DFT results

[r²SCAN] Cu2SBr2 in C2/m: Cu 3d PDOS at E_F (states/eV/Cu atom) = 0.57, S 3p PDOS at E_F (states/eV/S atom) = 1.05, Br 4p PDOS at E_F (states/eV/Br atom) = 0.24
[r²SCAN+rVV10] TiU3K4S8 in R-3m: U 6d PDOS at E_F (states/eV/U atom) = 0.18, U 5f PDOS at E_F (states/eV/U atom) = 0.54, Ti 3d PDOS at E_F (states/eV/Ti atom) = 0.57, S 3p PDOS at E_F (states/eV/S atom) = 0.043
[r²SCAN] PtNi4Sc5 in P4/mmm: Sc 3d PDOS at E_F (states/eV/Sc atom) = 0.52, Ni 3d PDOS at E_F (states/eV/Ni atom) = 0.47, Pt 5d PDOS at E_F (states/eV/Pt atom) = 0.21
[r²SCAN+rVV10] Ba2AgPuS5 in Cmc21: Ag 4d PDOS at E_F (states/eV/Ag atom) = 0.56, Ba 5d PDOS at E_F (states/eV/Ba atom) = 0.055, Pu 6d PDOS at E_F (states/eV/Pu atom) = 0.093, Pu 5f PDOS at E_F (states/eV/Pu atom) = 1.05, S 3p PDOS at E_F (states/eV/S atom) = 0.55
[r²SCAN] Cu9Mg2Pr in P63/mmc: Pr 5d PDOS at E_F (states/eV/Pr atom) = 0.98, Cu 3d PDOS at E_F (states/eV/Cu atom) = 0.10
[r²SCAN] Pd2Te in I4/mmm: Pd 4d PDOS at E_F (states/eV/Pd atom) = 0.33, Te 5s PDOS at E_F (states/eV/Te atom) = 0.074, Te 5p PDOS at E_F (states/eV/Te atom) = 0.52
[r²SCAN] Pt5IrFe6 in Immm: Fe 3d PDOS at E_F (states/eV/Fe atom) = 0.41, Ir 5d PDOS at E_F (states/eV/Ir atom) = 0.30, Pt 5d PDOS at E_F (states/eV/Pt atom) = 0.18
[r²SCAN] SnMg in Amm2: Sn 5s PDOS at E_F (states/eV/Sn atom) = 0.066, Sn 5p PDOS at E_F (states/eV/Sn atom) = 0.54
[r²SCAN] Ni14SiP in P4/mmm: Ni 3d PDOS at E_F (states/eV/Ni atom) = 1.34, Si 3p PDOS at E_F (states/eV/Si atom) = 0.21, P 3p PDOS at E_F (states/eV/P atom) = 0.27
[r²SCAN] RuCoSrP2 in I-4m2: Sr 4d PDOS at E_F (states/eV/Sr atom) = 0.33, Co 3d PDOS at E_F (states/eV/Co atom) = 0.39, Ru 4d PDOS at E_F (states/eV/Ru atom) = 0.33, P 3p PDOS at E_F (states/eV/P atom) = 0.20
[r²SCAN] Ga4Co2Zr3 in C2/m: Zr 4d PDOS at E_F (states/eV/Zr atom) = 0.67, Co 3d PDOS at E_F (states/eV/Co atom) = 0.56, Ga 4s PDOS at E_F (states/eV/Ga atom) = 0.011, Ga 4p PDOS at E_F (states/eV/Ga atom) = 0.16
[r²SCAN] Zn3Rh2Sr in P6/mmm: Sr 4d PDOS at E_F (states/eV/Sr atom) = 0.15, Rh 4d PDOS at E_F (states/eV/Rh atom) = 0.34, Zn 3d PDOS at E_F (states/eV/Zn atom) = 0.007
[r²SCAN] Cu2BiBa2S5 in C2/m: Ba 5d PDOS at E_F (states/eV/Ba atom) = 0.081, Bi 6s PDOS at E_F (states/eV/Bi atom) = 0.021, Bi 6p PDOS at E_F (states/eV/Bi atom) = 0.007, Cu 3d PDOS at E_F (states/eV/Cu atom) = 0.85, S 3p PDOS at E_F (states/eV/S atom) = 0.49
[r²SCAN] AlGa4Ca in P6/mmm: Ca 3d PDOS at E_F (states/eV/Ca atom) = 0.36, Ga 4s PDOS at E_F (states/eV/Ga atom) = 0.048, Ga 4p PDOS at E_F (states/eV/Ga atom) = 0.28, Al 3p PDOS at E_F (states/eV/Al atom) = 0.20
[r²SCAN] AuV5 in Cmmm: V 3d PDOS at E_F (states/eV/V atom) = 0.78, Au 5d PDOS at E_F (states/eV/Au atom) = 0.15
[r²SCAN+rVV10] IrBaSb2 in R-3m: Ba 5d PDOS at E_F (states/eV/Ba atom) = 0.31, Ir 5d PDOS at E_F (states/eV/Ir atom) = 0.23, Sb 5s PDOS at E_F (states/eV/Sb atom) = 0.014, Sb 5p PDOS at E_F (states/eV/Sb atom) = 0.32
[r²SCAN] TiTaWIr in F-43m: Ti 3d PDOS at E_F (states/eV/Ti atom) = 0.17, Ta 5d PDOS at E_F (states/eV/Ta atom) = 0.15, W 5d PDOS at E_F (states/eV/W atom) = 0.16, Ir 5d PDOS at E_F (states/eV/Ir atom) = 0.093
[r²SCAN+U] Cu2Ti3VP6O24 in P1: Cu 3d PDOS at E_F (states/eV/Cu atom) = 2.95, Ti 3d PDOS at E_F (states/eV/Ti atom) = 0.032, V 3d PDOS at E_F (states/eV/V atom) = 0.47, P 3p PDOS at E_F (states/eV/P atom) = 0.011, O 2p PDOS at E_F (states/eV/O atom) = 0.054
[r²SCAN] V12IrSn3 in Pmmm: V 3d PDOS at E_F (states/eV/V atom) = 1.02, Ir 5d PDOS at E_F (states/eV/Ir atom) = 0.32, Sn 5s PDOS at E_F (states/eV/Sn atom) = 0.014, Sn 5p PDOS at E_F (states/eV/Sn atom) = 0.14
[r²SCAN] Pb3CdCa5 in P63/mcm: Ca 3d PDOS at E_F (states/eV/Ca atom) = 0.49, Cd 4d PDOS at E_F (states/eV/Cd atom) = 0.013, Pb 6s PDOS at E_F (states/eV/Pb atom) = 0.008, Pb 6p PDOS at E_F (states/eV/Pb atom) = 1.01
[r²SCAN] Ta3ScMg2N6 in C2/m: Sc 3d PDOS at E_F (states/eV/Sc atom) = 0.31, Ta 5d PDOS at E_F (states/eV/Ta atom) = 0.78, N 2p PDOS at E_F (states/eV/N atom) = 0.14
[r²SCAN] BaPdAs2 in Cmcm: Ba 5d PDOS at E_F (states/eV/Ba atom) = 0.16, Pd 4d PDOS at E_F (states/eV/Pd atom) = 0.24, As 4s PDOS at E_F (states/eV/As atom) = 0.025, As 4p PDOS at E_F (states/eV/As atom) = 0.34
[r²SCAN] Ag3V2Sb4 in P63/mmc: V 3d PDOS at E_F (states/eV/V atom) = 0.81, Ag 4d PDOS at E_F (states/eV/Ag atom) = 0.068, Sb 5s PDOS at E_F (states/eV/Sb atom) = 0.012, Sb 5p PDOS at E_F (states/eV/Sb atom) = 0.32
[r²SCAN] Ti5AuAl2 in I4/mmm: Ti 3d PDOS at E_F (states/eV/Ti atom) = 0.91, Au 5d PDOS at E_F (states/eV/Au atom) = 0.12, Al 3p PDOS at E_F (states/eV/Al atom) = 0.17